First-principles data

[r²SCAN] near-interface Si dangling bond with three O neighbours in SiO2 on the polar 4H-SiC surfaces, 4.6 Å into the amorphous SiO2 from interface 1, the Si face, (0001), of 4H-SiC against SiO2, total charge 0, reaction: Si• + H2O → Si-OH + H (remark: one path at one site in one model; a higher saddle may be missing; more than one step, with one saddle converged; not checked against measurements): energy of the transition state relative to the neutral dangling bond alone and H2O in the gas = 0.34 eV
[HISS] unsaturated Ga bond with As_2O back-bonds near the interface of Al2O3 on cation-terminated In0.5Ga0.5As(001), 0.5 Å into the In0.5Ga0.5As from interface 1, the upper cation-terminated (001) face of In0.5Ga0.5As against Al2O3, total charge 0, reaction: Ga• + H2O → Ga-OH + H (remark: one path at one site in one model; the dangling bond's spin starts on another atom; the released atom ends up bonded, not free; not checked against measurements): energy of the transition state relative to the neutral dangling bond alone and H2O in the gas = 0.68 eV